[MACE-MPA-0 (machine-learned potential)] AlZrTe (P4/nmm) (remark: doubtful: it relaxed to a cell whose proportions differ from the given one's by over 8%): cell volume per atom = 22 Å³ per atom
[MACE-MPA-0 (machine-learned potential)] CdZnS2 (I-4m2), aluminum-for-zinc substitution, sublattice concentration 1/8: substitutional energy = -0.2 eV
[v2-sregTM] MnFe6Pt2Ni (P4mm): density of electronic states g(E) within roughly 0.4 eV on either side of the Fermi level = 0.845 states/eV per atom, DOS spin polarization near E_F = -25.77 %, maximum local spin moment = 2.931 μB
[PBEsol+DMFT] WMo3P6SbAs (Cm): largest long-lived d-shell local moment in the paramagnetic state = 0.087 μB, largest instantaneous d-electron local moment = 1.711 μB, mass enhancement factor = 1.062
[r2SCAN+SOC] Ta2TiC3 (Pmmm), neutral Ti-on-Ta antisite (site 2 of 3), 48-atom cell: density of electronic states g(E) within roughly 0.4 eV on either side of the Fermi level = 0.297 states/eV per atom
[SG4] Zr2ZnC, slab cut parallel to the (001) plane, slab thickness of about 9 Å, indexed in the ordered cell, Zn atoms nearest the surface replaced with Hg: calculated energy gap = 0.0 eV
[r2SCAN meta-GGA] Ni3Fe (0001) (P63/mmc), slab thickness = 4.0 Å: work function φ = 5.0 eV
[r2SCAN meta-GGA] K2PbHfSe4 (P2/m), neutral potassium vacancy (site 1 of 2), 32-atom host supercell: average outward movement of the atoms coordinating the defect site = 0.028 Å, largest atomic shift in the host crystal = 0.164 Å
[r2SCAN meta-GGA] YAgS2 (P3m1), cadmium-for-silver substitution, sublattice concentration 1/9: lattice constant a = 4.019 Å, c-axis lattice parameter = 6.697 Å, avg. dopant–NN distance (4 neighbors) = 2.577 Å, ΔV_atom/V_atom = 0.255 %
[r2SCAN+D3(BJ)] PtV2Se6 (C2/m): formation energy = -0.7 eV per atom
[AM05] Mg2Pb3S3Se2 (C2/m), Br substituting for S (next to 3 Mg and 3 Pb), 1 in 9 (remark: doubtful: it includes the strain energy of another functional's geometry): substitutional energy = 0.6 eV
[r2SCAN+D3(BJ)+SOC] YPd8Ga4 (C2/m), neutral palladium self-interstitial, 26-atom host supercell: density of electronic states g(E) within roughly 0.4 eV on either side of the Fermi level = 0.361 states/eV per atom
[r2SCAN+rVV10] CeRuSn (010) (C2/m), slab thickness = 9.5 Å: work function φ = 3.9 eV
[r2SCAN meta-GGA] LiBa5Nb4O15 (R-3m), neutral niobium self-interstitial, 25-atom supercell, referenced to the pure elements: formation energy = 3.6 eV
[HSE06 hybrid DFT] Mg4IrPdIn2 (11-20) (P-6m2), slab thickness = 4.6 Å (remark: doubtful: it includes the strain energy of another functional's geometry): γ_surf = 0.9 J/m²
[r2SCAN+D3(BJ)+SOC] Zr3NbGa2C2 (P3m1), (11-20) surface, 8.1 Å film: work function φ = 3.0 eV
[r2SCAN meta-GGA] Fe2Ga3 (P-3m1): net spin moment = 0.9 μ_B/atom
[r2SCAN meta-GGA] TaNb2Mo4W4 (C2/m): mass density = 13.78 g/cm³, nearest-neighbor distance averaged over all atoms = 2.742 Å, lattice constant a = 16.30 Å, b = 3.186 Å, c-axis lattice parameter = 7.144 Å, β (conventional cell) = 105.2 deg
[r2SCAN meta-GGA] Ti6InBi (Pm-3), neutral indium vacancy, 32-atom host supercell: average outward movement of the atoms coordinating the defect site = -0.078 Å, largest atomic shift in the host crystal = 0.082 Å
[HSE06 hybrid DFT] Rb2TcBr2I4 (001) (C2/m), slab thickness = 12.6 Å (remark: doubtful: it includes the strain energy of another functional's geometry): γ_surf = 0.0 J/m²
[HSE06 hybrid DFT] MgZn2O3 (C2221), aluminum-for-magnesium substitution, sublattice concentration 1/8 (remark: doubtful: it includes the strain energy of another functional's geometry): substitutional energy = -0.1 eV
[N12] Hf2Au8Zn (001) (Immm), slab thickness = 12.7 Å (remark: doubtful: it includes the strain energy of another functional's geometry): γ_surf = 1.5 J/m²
[HSE06 hybrid DFT] CaPtP (Pmc21), (110) surface, 3.8 Å film: ionization potential = 2.8 eV
[GGA-PBEsol] Ge5Si (010) (P21/m), H-terminated 4.0 Å slab: ionization potential = 4.9 eV
[r2SCAN meta-GGA] NbNiGe (I4/mmm), antimony-for-germanium substitution, sublattice concentration 1/10: substitutional energy = 1.2 eV
[DFT-LDA] gersdorffite-Pca21 (NiAsS), (010) facet, slab thickness = 5.6 Å: work function φ = 4.8 eV
[GGA-PBEsol] TiCoSi (P-62m), nickel-for-cobalt substitution, sublattice concentration 1/9: substitutional energy = 0.0 eV
[optB88-vdW] Sr2Ir2O7 (Fd-3m), neutral Ir vacancy, 44-atom cell: density of electronic states g(E) within roughly 0.4 eV on either side of the Fermi level = 0.702 states/eV per atom, DOS spin polarization near E_F = 13.03 %, M_tot per cell = 4.225 μB, maximum local spin moment = 0.569 μB
[r2SCAN meta-GGA] MgIrGe (10-10) (P-62m), slab thickness = 5.7 Å: density of electronic states g(E) within roughly 0.2 eV on either side of the Fermi level = 0.618 states/eV per atom
[PET-OMat-S+D3(BJ) (machine-learned potential)] Cd2HgMgTe4 (P1): cell volume per atom = 34 Å³ per atom
[r2SCAN meta-GGA] Ga4Al4N7P (Cm): lattice constant a = 21.73 Å, b = 3.230 Å, c-axis lattice parameter = 5.600 Å
[HSE06 hybrid DFT] Ca2CrTaO6 (C2/m), neutral calcium vacancy, 40-atom host supercell (remark: not the ground state; doubtful: the result may owe much to the strain of another method's geometry): calculated width of the largest electronic gap close to E_F = 1.562 eV, calculated energy of the lowest unoccupied state relative to the highest occupied state = 0.627 eV